bare (110)-oriented molybdenum surface, surface Mo atom (bonded to 10 Mo, and to S of the adsorbate; 0.1 Å above the adsorbate-free surface's top heavy atom; one of 2 alike) beside intact adsorbed EtSH, coverage 0.89 per nm²
functional: RPBE ΔSCF on r2SCAN+rVV10 geometries
remark: its lab check passed, but had no case like this; at best metastable, as a reacted form is lower
Mo 3d5/2 XPS peak position on a Fermi-referenced binding-energy scale calibrated with one measured line: 227.71 eV
XPS chemical shift of Mo 3d5/2 from the substrate component: -0.19 eV